Calculated properties

Compound	Symmetry	System	Functional	Remark	Highest-frequency Γ mode without LO–TO splitting [cm^-1]
hexagonal CsSe4TlY2	P-6m2	-	DFT-r2SCAN	without LO-TO splitting	229
tetragonal AsBaHHg	P4/nmm	-	DFT-r2SCAN	without LO-TO splitting	772
Y2Pt3AuAl2	P3m1	-	DFT-PBEsol	without LO-TO splitting	300
orthorhombic Ag3FH2	Immm	at 1.5 GPa	DFT-r2SCAN	without LO-TO splitting	837
LiNb3O8	Cm	-	DFT-r2SCAN	without LO-TO splitting	964
Ti6MoSn	Pm-3	-	DFT-HSE06	without LO-TO splitting	313
tetragonal ordered InTe0.5Se0.5	P4mm	-	DFT-PBEsol	without LO-TO splitting	130
PdTe2	Pa-3	-	DFT-r2SCAN	without LO-TO splitting	148
Al4PN2Sb	P-4m2	-	DFT (LDA)	without LO-TO splitting	659
BaPt4Cd	F-43m	-2% biaxial strain in the (001) plane	DFT-r2SCAN	without LO-TO splitting	207
AlB2-type B2Hf	-	+1.5% uniaxial strain along [11-20]	DFT-PBEsol	without LO-TO splitting	817
rhombohedral BaIPb	R-3m	+3% uniaxial strain along [11-20]	r²SCAN+D3(BJ)	without LO-TO splitting	118
cubic ReSTe	F-43m	-	DFT-PBEsol	without LO-TO splitting	445
tetragonal As4BeCdSn2	I-4	-	DFT-PBEsol	without LO-TO splitting	490
hexagonal Au2SbTe	P-6m2	-	DFT-PBEsol	without LO-TO splitting	153
tetragonal InIr2Ti	P4/mmm	-	DFT-PBEsol	without LO-TO splitting	227
wurtzite CdSe	P63mc	+1% biaxial strain in the (10-10) plane	DFT-r2SCAN	without LO-TO splitting	180
MAX-phase InNZr2	-	+0.75% biaxial strain in the (0001) plane	DFT-HSE06	without LO-TO splitting	519
tetragonal Al4As4BSb	I-4m2	-	DFT-PBEsol	without LO-TO splitting	552
tetragonal BiI2LuO2	P4mm	-	SevenNet-l3i5+D3(BJ) (machine-learned potential)	without LO-TO splitting	479
tetragonal GaPt4Si	P4/mmm	-	DFT-PBEsol	without LO-TO splitting	378
BeZn3S4	P-43m	-	MACE-MPA-0+D3(BJ) (machine-learned potential)	without LO-TO splitting	491
monoclinic Ag2Ga3LiO6	C2/m	-	DFT-PBEsol	without LO-TO splitting	672
tetragonal ordered Ta0.5Nb0.5Mn	P4/mmm	-	PET-OMat-S (machine-learned potential)	without LO-TO splitting	279